Calculated properties

trigonal Ge5SnS5Te [P3m1], -3.6% (0001) biaxial strain / DFT (LDA) (remark: doubtful) / elastic strain energy 8.652 meV per atom
LaH2I [P-3m1], +3.6% shear strain between [11-20] and [0001] / rVV10 / elastic strain energy 0.799 meV per atom / shear component of the stress tensor 0.305 GPa
In6NP2As3 [P3m1], +1% biaxial strain in the (0001) plane / PET-OMAD-S (machine-learned potential) / elastic strain energy 1.892 meV per atom / average in-plane stress (σ_xx + σ_yy)/2 (tensile > 0) 1.195 GPa
trigonal ZnBeSe2 [P3m1], [0001] axis strained uniaxially by -4.5% / WC / elastic strain energy 18.42 meV per atom / uniaxial stress (tension positive) -6.459 GPa
orthorhombic Ge2N2O [Cmc21], +2% strain along the [010] axis, no transverse cell relaxation / PET-MAD-S 1.6 (machine-learned potential) / elastic strain energy 2.437 meV per atom / uniaxial stress (tension positive) 2.673 GPa
orthorhombic In2NaI3 [Immm], -3% (010) biaxial strain / MACE-MPA-0 (machine-learned potential) / elastic strain energy 9.957 meV per atom / average in-plane stress (σ_xx + σ_yy)/2 (tensile > 0) -1.411 GPa
CsPbInCl6 [P312], -0.8% uniaxial strain along [11-20] / r²SCAN+rVV10 / elastic strain energy 0.023 meV per atom / uniaxial stress (tension positive) -0.028 GPa
rhombohedral HfZnO3 [R3c], [1-100] axis strained uniaxially by -0.75% / DFT (r2SCAN) / elastic strain energy 0.463 meV per atom / uniaxial stress (tension positive) -1.714 GPa
trigonal Sn3TiS3Se5 [P3m1], [1-100] axis strained uniaxially by -0.8% / PET-MAD-S 1.6+D3(BJ) (machine-learned potential) / elastic strain energy 0.387 meV per atom / uniaxial stress (tension positive) -0.781 GPa
monoclinic In2BiSbTe6 [Pm], -3% (001) biaxial strain / r²SCAN+D3(BJ) / elastic strain energy 14.81 meV per atom / average in-plane stress (σ_xx + σ_yy)/2 (tensile > 0) -2.510 GPa
rhombohedral magnesium telluride [R-3m], +0.5% (0001) biaxial strain / rev-vdW-DF2 / elastic strain energy 0.386 meV per atom / average in-plane stress (σ_xx + σ_yy)/2 (tensile > 0) 0.369 GPa
monoclinic NiMg2N2 [C2/m], -1.5% (001) biaxial strain / vdW-DF-cx (remark: doubtful: it relaxed to a cell whose proportions differ from the given one's by over 8%) / elastic strain energy 4.592 meV per atom / average in-plane stress (σ_xx + σ_yy)/2 (tensile > 0) -3.921 GPa
LaCo3Pd2 [Cmmm], -1% uniaxial strain along [010] / MACE-MPA-0 (machine-learned potential) / elastic strain energy 0.620 meV per atom / uniaxial stress (tension positive) -1.198 GPa
rhombohedral Al2In5P4As3 [R3m], biaxially strained by +2.4% in the (0001) plane, cell otherwise fixed / DFT (r2SCAN) / elastic strain energy 14.30 meV per atom / average in-plane stress (σ_xx + σ_yy)/2 (tensile > 0) 3.576 GPa
monoclinic GaInSSe2 [Cc], -1.5% (010) biaxial strain / vdW-DF / elastic strain energy 2.400 meV per atom / average in-plane stress (σ_xx + σ_yy)/2 (tensile > 0) -0.900 GPa
monoclinic ZrLiNaSe3 [C2/m], -1.6% (001) biaxial strain / DFT-PBEsol / elastic strain energy 3.252 meV per atom / average in-plane stress (σ_xx + σ_yy)/2 (tensile > 0) -1.530 GPa
rhombohedral SnCu2Cl6 [R3], -1.5% (0001) biaxial strain / r²SCAN+D3(BJ)-ATM+SOC / elastic strain energy 2.221 meV per atom / average in-plane stress (σ_xx + σ_yy)/2 (tensile > 0) -1.071 GPa
rhombohedral ordered In0.5Al0.5P [R3m], +2% (11-20) biaxial strain / DFT (r2SCAN) / elastic strain energy 9.036 meV per atom / average in-plane stress (σ_xx + σ_yy)/2 (tensile > 0) 3.084 GPa
tetragonal Al2ScN3 [I-4m2], -2.25% strain along the [100] axis, no transverse cell relaxation / DFT (r2SCAN) / elastic strain energy 6.963 meV per atom / uniaxial stress (tension positive) -8.296 GPa
CdAl4As4S [R3m], -0.5% biaxial strain in the (10-10) plane / DFT (r2SCAN) / elastic strain energy 0.524 meV per atom / average in-plane stress (σ_xx + σ_yy)/2 (tensile > 0) -0.727 GPa
zinc-blende beryllium sulfide [F-43m], +3% (001) biaxial strain / PET-OMat-S (machine-learned potential) / elastic strain energy 13.01 meV per atom / average in-plane stress (σ_xx + σ_yy)/2 (tensile > 0) 4.694 GPa
orthorhombic SnInF5 [Immm], +1.5% (001) biaxial strain / r²SCAN+SOC / elastic strain energy 2.741 meV per atom / average in-plane stress (σ_xx + σ_yy)/2 (tensile > 0) 1.363 GPa
orthorhombic AlGaScN3 [Imm2], [010] axis strained uniaxially by -1.5% / PET-OMat-S (machine-learned potential) / elastic strain energy 1.800 meV per atom / uniaxial stress (tension positive) -3.879 GPa
orthorhombic TiSrSi2O7 [Cmcm], +1.5% strain along the [001] axis, no transverse cell relaxation / rigid-ion Morse (force field) / elastic strain energy 2.710 meV per atom / uniaxial stress (tension positive) 4.641 GPa